Simulation summary

Within optB88-vdW//rev-vdW-DF2, the reaction Ti(NH3)CpCl* → Ti(NH2)CpCl* + H* on N/Ti-terminated TiN(100) (remark: this method puts whole depositions too far uphill) is found to have a reaction energy with each species adsorbed separately of -0.74 eV. the reaction Al(Me-amd)(C2H5)* → Al(C2H5)* + Me-amd* on Al/Cu-terminated η2-CuAl(001) (axes b < c < a) (Me-amd: N,N'-dimethylacetamidinate) was studied in rev-vdW-DF2 (remark: this method puts whole depositions too far uphill), where its reaction energy with each species adsorbed separately equals 0.48 eV. Within rev-vdW-DF2, CCO(ads) → C2(ads) + O(ads) on the Ir(100) surface (remark: not checked against measurements) is found to have a reaction energy with each species adsorbed separately of 0.97 eV. the reaction Mo((CH3)3CN)2(N(CH3)2)2* + H* → Mo((CH3)3CN)2(N(CH3)2)* + HN(CH3)2* on Mo/Si-terminated tetragonal MoSi2(110) was studied in optB88-vdW//rev-vdW-DF2 (remark: this method puts whole depositions too far uphill), where its reaction energy with each species adsorbed separately equals -1.29 eV. Within optB88-vdW//rev-vdW-DF2, Al(CH3CH(CH2)CH3)Cl2* → Al(CH3CH(CH2)CH3)Cl* + Cl* on the Al-terminated NiAl(100) surface (remark: this method puts whole depositions too far uphill) is found to have a reaction energy with each species adsorbed separately of 0.07 eV. the reaction Si3H8* → SiH3SiHSiH3* + H* on Si-terminated C54-TiSi2(111) precovered with 5.9 I per nm² (1.36 nm² cell) was studied in optB88-vdW//rev-vdW-DF2 (remark: not checked against measurements; it may split as it lands; the surface itself rearranges; the layer rearranges into a higher form than its reference, and a lower one may exist; the layer has a lower arrangement that the search missed), where its reaction energy with each species adsorbed separately equals 0.28 eV. Within rev-vdW-DF2, the reaction N2O* → N2* + O* on Mo(110) precovered with 2.7 CH2CHCH2 per nm² (1.12 nm² cell) (remark: not checked against measurements; an adsorbed state may be short-lived; it may split as it lands) is found to have a reaction energy with each species adsorbed separately of -3.05 eV. Within optB88-vdW//rev-vdW-DF2, the reaction Hf(NH3)(Cp)* → Hf(Cp)* + NH3* on Hf/N-terminated HfN(100) (remark: this method puts whole depositions too far uphill) is found to have a reaction energy with each species adsorbed separately of -0.28 eV. the reaction Si3H8* + F* → SiH3SiH2SiH2* + HF* on Si-terminated PtSi(011) (axes b < a < c) precovered with 5.1 F per nm² (supercell area of 1.58 nm²) was studied in rev-vdW-DF2 (remark: not checked against measurements; it may split as it lands; the surface itself rearranges), where its reaction energy with each species adsorbed separately equals 0.54 eV. Within RPBE//rev-vdW-DF2, Mo(C6H6)2(NH3)* → Mo(C6H6)(NH3)* + C6H6* on the Mo/N-terminated β-Mo2N(001) surface (remark: this method puts whole depositions too far uphill; an adsorbate's ring lies on the surface, and has nearly left its metal; close to its periodic image, so may depend on the cell's size) is found to have a reaction energy with each species adsorbed separately of -0.55 eV. cyclo[C(CHCHO)CHCHCHCH]* → cyclo[C(CHCH)CHCHCHCH]* + O* on Rh(100) was studied in r2SCAN+rVV10//rev-vdW-DF2 (remark: not checked against measurements), where its reaction energy with each species adsorbed separately equals -0.09 eV. The reaction La-O + CH3OH → La-OCH3 + H-O of one molecule with one La-O bond in LaAlO3 in the amorphous state (typical-bond average, N = 3) was studied in r2SCAN+rVV10 (remark: this method missed its lab check on reaction energies; a learned potential made the glass; the search is unsure in glasses with a metal; many such bonds gave no path; at some sites the attacked bond doesn't fully break; at some sites it includes a lasting rearrangement of the glass), where its overall reaction energy from the free gas molecule and guest-free glass to the product (negative if downhill) equals 1.56 eV. Within PBE0-D3(BJ) on r2SCAN+rVV10 geometries, the reaction Ga-O + H2O → Ga-OH + H-O of one molecule with one Ga-O bond in InGaZnO4 in the amorphous state (typical-bond average, N = 3) (remark: the same calculation in r2SCAN+rVV10 missed its lab check on reaction energies; a learned potential made the glass; the search is unsure in glasses with a metal; many such bonds gave no path; at some sites the attacked bond doesn't fully break; at some sites it includes a lasting rearrangement of the glass) is found to have an overall reaction energy from the free gas molecule and guest-free glass to the product (negative if downhill) of 0.65 eV. The etch step *TiF2 + *O + HF(g) + H2O(g) → *TiF2-F + *O-H + H2O(g) (HF splitting its H-F bond over TiF2 and O, with H2O as the proton's relay) on fluorinated rutile TiO2(110), with 5.2 terminal F and 5.2 bridging F per nm² (at a site where one Ti atom starts bonded to O at 1.86, O at 1.90, O at 1.90, O at 2.02, F at 1.97, F at 1.97 Å, 1.15 nm² cell) was studied in r2SCAN+rVV10 (remark: not checked against measurements; an adsorbed atom ends beneath the surface; other bonds change too; sensitive to the slab's thickness; the surface is metastable, as it has a lower form), where its energy of reaction at the most favorable site found, from isolated reactants to desorbed products equals -1.07 eV. Within optB88-vdW//rev-vdW-DF2, AlHCl2(ads) → AlCl2(ads) + H(ads) on the Co(0001) surface (remark: this method puts whole depositions too far uphill; a bond is so stretched that an adsorbate may be little more than its pieces) is found to have a reaction energy with each species adsorbed separately of -0.56 eV. The reaction Ta-O + HCl → Ta-Cl + H-O of one molecule with one Ta-O bond in amorphous Ta2O5 (at one 1.87 Å bond picked as typical, with the attacked Ta bonded to 6 O, and the leaving O to 2 Ta at an angle of 135° to the bond) was studied in r2SCAN on r2SCAN+rVV10 geometries (remark: the same calculation in r2SCAN+rVV10 missed its lab check on reaction energies; a learned potential made the glass; other bonds change too; the search is unsure in glasses with a metal; the molecule splits at another bond first; the attacked bond doesn't fully break), where its overall reaction energy from the free gas molecule and guest-free glass to the product (negative if downhill) equals 1.39 eV. Within r2SCAN+rVV10//rev-vdW-DF2, the elementary step CCHCO* + * → CHC* + CO* on Pt(111) (remark: not checked against measurements) is found to have a reaction energy with each species adsorbed separately of -0.14 eV. The etch step SF4(g) → 2 F (each on 1 Hf) + SF2 (on 1 O), with the surface's O-Hf formed, and Hf-O and Hf-O parted (SF4 breaking its S-F bond) on bare amorphous HfO2 (1.19 nm² cell) was studied in ωB97M-V//r2SCAN+rVV10 (remark: not checked against measurements; one patch of a glass that a learned potential made), where its ΔE from the separated reactants to the product equals -3.65 eV. Within ωB97M-V//r2SCAN+rVV10, the reaction SiH2Cl* + H* → SiH2* + HCl(g) (elimination from an adsorbed fragment; the group's Cl leaves with the other site's H, and its Si atom bonds to that site) at an atom of a step's edge and a top atom bonded to it (Si-SiH2Cl and C-H) on otherwise hydrogen-terminated 4H-SiC(000-1) surface with steps one bilayer high (2.62 nm² supercell) (remark: not checked against measurements) is found to have a reaction energy to the separated products of 3.08 eV, a ΔEr to the adsorbed product state, prior to desorption of 2.81 eV and an E_des (product) of 0.27 eV. The etch step (*N)3Si(NH2) + HF(g) → (*N)3SiF + NH3(g) (HF replacing NH2, with a neighbouring group of the surface as the proton's relay) on amorphous Si3N4 with 4.3 NH2 and 4.3 NH per nm² (at the Si that starts bonded to N at 1.73, N at 1.73, N at 1.79 and N at 1.79 Å, whose 1.73 Å bond breaks, 1.16 nm² cell) was studied in r2SCAN+rVV10 (remark: not checked against measurements; its edge-sharing tetrahedra may be unusually reactive; one patch of a glass that a learned potential made; one site of one small amorphous model; the surface is metastable, as it has a lower form), where its reaction energy from separated reactants to separated products equals -1.08 eV, its energy of reaction from infinitely separated reactants to surface-bound products prior to desorption equals -1.40 eV and its energy required to desorb the volatile reaction product equals 0.32 eV. Within rev-vdW-DF2 on r2SCAN+rVV10 geometries, the reaction Ga-O + H2S → Ga-SH + H-O of one molecule with one Ga-O bond in amorphous Ga2O3 (at one 2.01 Å bond picked as typical, with the attacked Ga bonded to 6 O, and the leaving O to 3 Ga at angles of 107° and 131° to the bond) (remark: the same calculation in r2SCAN+rVV10 missed its lab check on reaction energies; a learned potential made the glass; other bonds change too; the search is unsure in glasses with a metal) is found to have an overall reaction energy from the free gas molecule and guest-free glass to the product (negative if downhill) of 1.51 eV. The reaction Si-O + CH3OH → Si-OCH3 + H-O of one molecule with one Si-O bond in Si32P4O74 supercell representing PSG with Si/P = 8 (typical-bond average, N = 3) was studied in rev-vdW-DF2 on r2SCAN+rVV10 geometries (remark: the same calculation in r2SCAN+rVV10 missed its lab check on reaction energies; the glass is a bond-switching model), where its overall reaction energy from the free gas molecule and guest-free glass to the product (negative if downhill) equals 0.65 eV. the reaction TiCl2* + H* → TiCl* + HCl* on Si/Ti-terminated Ti5Si3(0001) was studied in rev-vdW-DF2 (remark: this method puts whole depositions too far uphill; the program warned about an electronic state), where its reaction energy with each species adsorbed separately equals 3.18 eV. The reaction Si-O + H2S → Si-SH + H-O of one molecule with one Si-O bond in borophosphosilicate glass with a 3:2:14 molar ratio of boron to phosphorus to silicon (model composition Si28B6P4O75) (single 1.62 Å bond picked for low TS energy, attacked Si 4-fold coordinated by O, leaving O 2-fold coordinated by Si, bond angle at that O 144°) was studied in rev-vdW-DF2 on r2SCAN+rVV10 geometries (remark: the same calculation in r2SCAN+rVV10 missed its lab check on reaction energies; the glass is a bond-switching model), where its overall reaction energy from the free gas molecule and guest-free glass to the product (negative if downhill) equals 0.54 eV.